DFT results

NbHfAl$_{4}$C$_{5}$ (R3m) / MACE-MPA-0 (machine-learned potential) (remark: without LO-TO splitting) / top optical phonon 692 cm⁻¹
HfAl$_{2}$BaO$_{6}$ (P4/mmm) / MACE-MPA-0 (machine-learned potential) / lowest optical phonon at the zone centre (negative if imaginary) -181.2 cm⁻¹